Calculated properties

PBEsol+SOC + Landauer transport run on Ti at the Σ3 symmetric tilt GB (coherent twin, plane (112), axis [1-10]) in bcc W, W-site substitution, solute areal density 1.36 nm⁻² (remark: the same calculation in r2SCAN missed its lab check on pure metals' clean boundaries; the solute hardly binds there; the solute's site lies off the boundary plane; the functionals differ widely on the added resistance; may not be converged) finished: added area-specific resistance vs. the undoped boundary = 0.070 fΩ m², RA = 1.26 fΩ m², average reflection probability R = 49.7 %, areal Landauer conductance = 0.3933 ×10¹⁵ S/m²
PBEsol + Landauer transport run on H at the Σ3(111)[1-10] coherent twin boundary in fcc Ir, interstitial solute, N/A = 1.3 nm⁻² (remark: the same calculation in r2SCAN missed its lab check on pure metals' clean boundaries; the solute hardly binds there; the solute's site lies off the boundary plane; may not be converged) finished: added area-specific resistance vs. the undoped boundary = 0.0032 fΩ m², RA = 0.0997 fΩ m², average reflection probability R = 16.0 %, areal Landauer conductance = 1.608 ×10¹⁵ S/m²